First-principles data

V3Ni9Cu3Ga (space group P21/m); r²SCAN; formation enthalpy: -0.18 eV atom⁻¹
GaPHF (space group P-3m1); r2SCAN+rVV10; formation enthalpy: -0.95 eV atom⁻¹
Sc4Hf4C6Bi (space group P2/m); r²SCAN; formation enthalpy: -0.91 eV atom⁻¹
Cd7Zn24GaPTe31 (space group R3m); HSEsol; formation enthalpy: -0.55 eV atom⁻¹
In16Sn16O55Se (space group Cmm2); r²SCAN; formation enthalpy: -1.74 eV atom⁻¹
Nb16N17 (space group I-4m2); r²SCAN; formation enthalpy: -1.29 eV atom⁻¹
Ba2Sr3O(O2)4 (space group C2/m); r²SCAN; formation enthalpy: -2.19 eV atom⁻¹
Co6O7 (space group R-3m); r2SCAN+U+rVV10; formation enthalpy: -1.06 eV atom⁻¹
HfC (hafnium carbide) (space group P63/mmc); r²SCAN; formation enthalpy: -1.00 eV atom⁻¹ [experimental value: HfC (Fm-3m): formation enthalpy = -230.1 kJ/mol (298 K)]
Rb2SrSnO4 (space group I-4); HSE; formation enthalpy: -1.84 eV atom⁻¹
AsTeS2 (space group P1); r2SCAN+rVV10; formation enthalpy: -0.04 eV atom⁻¹
YZr2VO8 (space group P2/c); r²SCAN; formation enthalpy: -3.47 eV atom⁻¹
Mn4AlBi2Sb2 (space group P42/m); r²SCAN; formation enthalpy: -0.07 eV atom⁻¹
ordered CaSnSe0.5S1.5 (space group I4/mmm); r2SCAN+rVV10; formation enthalpy: -1.43 eV atom⁻¹
MnAl35ON35 (space group P3m1); r²SCAN; formation enthalpy: -1.63 eV atom⁻¹
TlRhO2(OH)2 (space group Pc); r2SCAN+rVV10; formation enthalpy: -0.97 eV atom⁻¹
Sn3As2Te2S4 (space group R-3m); r2SCAN+rVV10; formation enthalpy: -0.25 eV atom⁻¹
PbCe8Cu2O20 (space group I41/a); r²SCAN; formation enthalpy: -3.00 eV atom⁻¹
LaRu2AsN (space group Cmcm); r²SCAN; formation enthalpy: -0.76 eV atom⁻¹
Pd4Pt9Hg4Bi10 (space group P-1); r2SCAN+rVV10; formation enthalpy: -0.21 eV atom⁻¹
LuMn26Co27 (space group Pm-3m); r²SCAN; formation enthalpy: -0.09 eV atom⁻¹
NaBeAlTe3 (space group C2/c); r2SCAN+rVV10; formation enthalpy: -0.67 eV atom⁻¹
Mg3Al2Si3O12 (space group Ia-3d); r²SCAN; formation enthalpy: -3.11 eV atom⁻¹ [experimental value: formation enthalpy = -6286.5 kJ/mol (pyrope, 298 K)]
Ta2Mo16H3Te24 (space group P-1); r²SCAN; formation enthalpy: -0.30 eV atom⁻¹